formula & case & functional & remark & result \\
\hline
α-cristobalite SiO2(101) with 4.9 single silanols per nm² & etch step (*NH)2(*O)SiF + HF(g) + HF(g) → (*NH)2SiF2 + *OH + HF(g) (HF breaking the Si-O back bond, with a second HF as the proton's relay; NH in place of two of the site's O neighbours), 1.63 nm² cell & RPBE//r²SCAN+rVV10 & r2SCAN+rVV10 missed its lab check on barriers; a higher saddle may lie on the way; the saddle covers only a later part of the step; the saddle covers only part of the step & reverse barrier (from the adsorbed products) 1.32 eV \\
monoclinic ZrO₂ & carbon-calcium pair (CO–CaZr), charge -1, spin 1/2, on the O site with 3 Zr at a mean 2.09 Å, about C1 symmetry, nucleus: Zr with 7 O at 2.05 to 2.27 Å, 3.13 Å from the atom with the most spin & PBEsol on HSE06 geometries & the isotropic part is numerically unsure by about 3 MHz; the isotropic part lacks core polarization & isotropic ⁹¹Zr hyperfine coupling a -18.3 MHz \\
Zr–O bond cleavage in Zr(OH)₃-OZr(OH)₃ (a cluster model of ZrO₂) by F⁻ in aqueous solution & explicit solvation by 6 extra H2O, etchant conc. 1 M, alternate mechanism to the lowest found, via initial addition of the new ligand to the metal & LC-ωPBE-D3(BJ)/SMD//B3LYP-D4 & this method missed its lab check; the metal has fewer neighbors than in many solids, so may react far more easily than its film; the metal may hold too few waters; ωB97M-V's barriers on metals are below measured ones; forms with a further bridge, which can be much lower, were left out & Gibbs energy barrier at 25 °C (largest rise from the reactants or any minimum reached first) 60.7 kJ/mol \\
gas-phase oxidative addition IrCp(CO) + GeH4 → IrH(GeH3)Cp(CO) & - & r²SCAN-D4//ωB97X-D3(BJ) & the same calculation in ωB97M-V missed its lab check on transition metals' reaction enthalpies; strong spin-orbit coupling is left out & reaction enthalpy at 298 K -282.2 kJ/mol \\